{"compound": "c(4×4)β reconstruction of clean GaAs(001)", "system": "neutral N atom on As's site, 1.28 nm² slab cell", "method": "rev-vdW-DF2//r2SCAN+rVV10", "remark": "r2SCAN+rVV10 missed its lab check", "segregation energy from the eighth atomic layer to the top atomic layer (negative if favourable) [eV]": 0.97, "segregation energy from the eighth atomic layer to the second atomic layer (a fourfold site next to two anions) (negative if favourable) [eV]": 0.40, "segregation energy from the eighth atomic layer to the second atomic layer (a threefold site next to one anion) (negative if favourable) [eV]": -0.06, "segregation energy from the eighth atomic layer to the fourth atomic layer (negative if favourable) [eV]": -0.59, "segregation energy from the eighth atomic layer to the sixth atomic layer (negative if favourable) [eV]": 0.01}
{"compound": "H-covered Ge(111)", "system": "neutral Te atom on Ge's site, 1.25 nm² slab cell", "method": "HSE06-D3(BJ)//r2SCAN+rVV10", "remark": "r2SCAN+rVV10 missed its lab check", "segregation energy from the eighth atomic layer to the top atomic layer (negative if favourable) [eV]": 0.51, "segregation energy from the eighth atomic layer to the top atomic layer, with that site's H gone to the gas as ½ H2 (negative if favourable) [eV]": -1.66}